Computed values

We ran harmonic transition-state theory on RPBE//rev-vdW-DF2 on the decomposition of *RhCl(PF3)2 to *RhCl(PF3) and *PF3 on C2H5-modified Rh(111) (C2H5 coverage 5.1 nm⁻²) (slab area 1.57 × 10⁻¹⁴ cm² per cell) (remark: may be too fast, as any rise to the separated fragments isn't counted) and found that its log10 of the reactive uptake coefficient at 300 °C, excluding site blocking by the layer is -19.4.
When the reaction Ru(cymene)(tmm)* → Ru(cyclo[C(C(CH3)2)CHCHC(CH3)CHCH])(tmm)* + H* on Ru(0001) precovered with 5.0 H per nm² (1.59 nm² cell, cymene: p-cymene, tmm: trimethylenemethane) is calculated with harmonic transition-state theory on rev-vdW-DF2 (remark: this method missed its lab check on clean surfaces' barriers; the search may have missed a lower arrangement of the layer; any barrier to entering the layer is left out; may be too fast, as any rise to the separated fragments isn't counted), the log10 of the reactive uptake coefficient at 300 °C, excluding site blocking by the layer is 0.0.
When the reaction AlH3(N(CH3)3)* → AlH2(N(CH3)3)* + H* on Ir(111) precovered with 11.6 F per nm² (slab area 1.03 × 10⁻¹⁴ cm² per cell) is calculated with harmonic transition-state theory on optB88-vdW//rev-vdW-DF2 (remark: the same calculation in rev-vdW-DF2 missed its lab check on clean surfaces' barriers; the saddle has no imaginary mode on a rigid slab; may be too fast, as any rise to the separated fragments isn't counted), the log10 of the reactive uptake coefficient at 300 °C, excluding site blocking by the layer is 0.0.
We ran harmonic transition-state theory on optB88-vdW//rev-vdW-DF2 on the reaction MoCp(CO)2(NO)* → MoCp(CO)(NO)* + CO* on Mo(110) precovered with 1.1 (Cp) per nm² (slab area 1.75 × 10⁻¹⁴ cm² per cell) (remark: the same calculation in rev-vdW-DF2 missed its lab check on clean surfaces' barriers; the barrier may be too high, as the path starts above the reactants' lowest state; may be too fast, as any rise to the separated fragments isn't counted) and found that its log10 of the reactive uptake coefficient at 300 °C, excluding site blocking by the layer is 0.0.